Q: What does evGW@r2SCAN give for OsTeSe (space group Pmn2₁)?
A: The theoretical band gap is 0.77 eV.

Task: estimate the PBEsol result for Al₅P₂Sb₂As (space group P1).
Answer: theoretical band gap 1.11 eV

Task: estimate the HISS result for tantalum tungsten boride (TaW₂B₆) (space group R-3m) (-1.5% uniaxial strain along [11-20]).
Answer: theoretical band gap 0.00 eV

Q: What does PBEsol give for In₅GaAsPSb₄ (space group Cm) (+1% uniaxial strain along [100])?
A: The theoretical band gap is 0.00 eV.